* periclase (MgO), Ga atom occupying a Mg lattice site, charge 0, spin 1/2, about Oh symmetry, nucleus: O with 5 Mg at 2.06 to 2.11 Å and 1 Ga at 2.19 Å, 2.19 Å from the atom with the most spin, mean of 6 alike: r2SCAN on HSE06 geometries (remark: this charge is never the stable one; in a test radical the isotropic part was over 25% off the all-electron value) a_iso(¹⁷O) -123 MHz, ¹⁷O anisotropic hfi parameter (A∥ − a)/2 -10.4 MHz
* α-Al2O3 (space group R-3c), Ga on Al's site next to interstitial Cu, charge +3, spin 1, about C1 symmetry, nucleus: O with 1 Cu at 1.92 Å and 4 Al at 1.92 to 2.12 Å, 1.92 Å from the atom with the most spin: HSE06 hybrid DFT a_iso(¹⁷O) -18.7 MHz, ¹⁷O anisotropic hfi parameter (A∥ − a)/2 -15.0 MHz, e²qQ/h for ¹⁷O -3.50 MHz, asymmetry parameter of the electric-field-gradient (EFG) tensor 0.83, N↑ − N↓ in the atom's Voronoi cell 0.158 electrons, l = 0 projected spin population in the atom's PAW sphere 0.006 electrons
* ordered Hf0.5Zr0.5O2 (space group Pc), defect pair of an O vacancy defect and a Sc atom occupying a Hf lattice site, polar orthorhombic phase, Hf and Zr in alternate (001) planes, charge 0, spin 1/2, on the O site with 2 Hf and 1 Zr at a mean 2.11 Å, about C1 symmetry, nucleus: O with 2 Hf at 2.02 to 2.20 Å and 1 Zr at 2.15 Å, 4.06 Å from the atom with the most spin: HSE06 hybrid DFT a_iso(¹⁷O) -7.93 MHz, ¹⁷O anisotropic hfi parameter (A∥ − a)/2 -2.04 MHz, e²qQ/h for ¹⁷O 1.68 MHz, asymmetry parameter of the electric-field-gradient (EFG) tensor 0.48, N↑ − N↓ in the atom's Voronoi cell 0.038 electrons, l = 0 projected spin population in the atom's PAW sphere 0.001 electrons
* A-La2O3, Mn atom occupying a La lattice site, charge 0, spin 2, about C1 symmetry, nucleus: O with 1 Mn at 1.93 Å and 4 La at 2.72 to 2.89 Å, 1.93 Å from the atom with the most spin: PBEsol on HSE06 geometries a_iso(¹⁷O) -0.71 MHz, ¹⁷O anisotropic hfi parameter (A∥ − a)/2 2.87 MHz, e²qQ/h for ¹⁷O -3.06 MHz, N↑ − N↓ in the atom's Voronoi cell 0.070 electrons
* monoclinic O2Zr, vanadium atom occupying a Zr lattice site, charge 0, spin 1/2, about C1 symmetry, nucleus: O with 3 Zr at 2.07 to 2.17 Å, 2.69 Å from the atom with the most spin: PBEsol on HSE06 geometries a_iso(¹⁷O) -5.49 MHz, ¹⁷O anisotropic hfi parameter (A∥ − a)/2 -1.22 MHz, e²qQ/h for ¹⁷O 1.41 MHz, N↑ − N↓ in the atom's Voronoi cell 0.007 electrons
* α-quartz O2Si (space group P3_221), defect pair of a S atom occupying an O lattice site and a Hf atom occupying a Si lattice site, charge +3, spin 1/2, about C1 symmetry, nucleus: O with 2 Si at 1.62 to 1.63 Å, 2.78 Å from the atom with the most spin: PBEsol on HSE06 geometries a_iso(¹⁷O) -16.8 MHz, ¹⁷O anisotropic hfi parameter (A∥ − a)/2 -7.25 MHz, e²qQ/h for ¹⁷O -4.91 MHz, N↑ − N↓ in the atom's Voronoi cell 0.049 electrons
* GaInO4Zn (space group P2/m), defect pair of a N atom occupying an O lattice site and a N atom occupying an O lattice site, Ga and Zn ordered in rows, charge -1, spin 1/2, on the O site with 2 Ga and 2 Zn at a mean 2.03 Å and the O site with 2 Ga and 2 Zn at a mean 2.03 Å, about C1 symmetry, nucleus: O with 2 Ga at 1.87 to 2.19 Å and 2 Zn at 1.97 Å, 2.77 Å from the atom with the most spin: PBEsol on HSE06 geometries a_iso(¹⁷O) -9.91 MHz, ¹⁷O anisotropic hfi parameter (A∥ − a)/2 -5.94 MHz, N↑ − N↓ in the atom's Voronoi cell 0.034 electrons
* monoclinic HfO2 (space group P21/c), interstitial Rh, charge 0, spin 1/2, about C1 symmetry, nucleus: O with 3 Hf at 2.07 to 2.15 Å and 1 Rh at 2.30 Å, 2.3 Å from the atom with the most spin: PBEsol on HSE06 geometries (remark: this charge is never the stable one) a_iso(¹⁷O) -39.2 MHz, ¹⁷O anisotropic hfi parameter (A∥ − a)/2 -12.4 MHz, e²qQ/h for ¹⁷O -2.07 MHz, N↑ − N↓ in the atom's Voronoi cell 0.082 electrons